Simulation summary

When Mg4CuAl (I422) is calculated with DFT-LDA, the average volume per atom is 18.6 Å3/atom.
When the strontium beryllium phosphide SrBe2P2 (I4/mmm) is calculated with HSE03, the average volume per atom is 16.7 Å3/atom.
When the lanthanum gold silicide LaAuSi (Pmmm) is calculated with r²SCAN, the average volume per atom is 23.3 Å3/atom.
When ordered MgZn0.25Cd0.75In (P-43m) is calculated with GGA-PBEsol, the average volume per atom is 23.7 Å3/atom.